DFT results

DFT-PBEsol run on diffusion of the pair of substitutional Si and a vacancy on Ta sites along the (11-21) twin boundary in WC-type TaN (remark: not checked against measurements; not relaxed in its magnetic state) finished: migration barrier in the easiest direction minus the bulk's = -0.64 eV, migration barrier in the easiest direction minus the bulk's, plus the segregation energy = -3.34 eV